Calculated properties

We ran r2SCAN+SOC on the (100) surface of Y₂SiS (I4₁/amd) (t_film = 11.2 Å) and found that its density of electronic states g(E) within roughly 0.2 eV on either side of the Fermi level is 0.179 states/eV per atom.

We ran optPBE-vdW on the (001) surface of CaNiGa₂ (Cmcm) (t_film = 17.2 Å) and found that its work function φ is 4.20 eV.

When Sc₁₂Te₁₁BrS₁₂ (Imm2) is calculated with r2SCAN+D3(BJ)-ATM, the density of electronic states g(E) within roughly 0.4 eV on either side of the Fermi level is 0.290 states/eV per atom.

We ran r²SCAN on a Sn dopant on a Bi site (site 1 of 3) in La₆SbBi₅ (C2/m) (on 1 of 15 sublattice sites) and found that its density of electronic states g(E) within roughly 0.4 eV on either side of the Fermi level is 0.255 states/eV per atom.